Relaxed structures from a DFT study of the gas-phase protolysis TaI5 + PH3 → Ta(PH2)I4 + HI

They can include metastable forms and fragments. Learned potentials proposed many of the starting structures.

A free molecule (2 H, 4 I, 1 P and 1 Ta atoms, singlet), relaxed in ωB97X-D3(BJ):
8
pbc="F F F"
Ta 0.699 0.395 0.254
I 2.832 0.141 -1.201
I -0.386 2.294 -1.217
I 0.911 1.863 2.391
I 0.986 -1.896 1.524
P -1.507 -0.579 -0.13
H -2.053 -0.237 -1.38
H -1.482 -1.981 -0.241

The reactants' complex (3 H, 5 I, 1 P and 1 Ta atoms, singlet), relaxed in ωB97X-D3(BJ):
10
pbc="F F F"
Ta 0.808 0.559 0.623
I 2.832 1.692 1.794
I -0.445 2.701 -0.358
I 1.364 -1.999 1.188
I -0.986 0.51 2.585
I 1.925 0.201 -1.798
P -1.042 -0.686 -0.751
H -1.602 0.009 -1.838
H -0.649 -1.884 -1.369
H -2.207 -1.104 -0.077
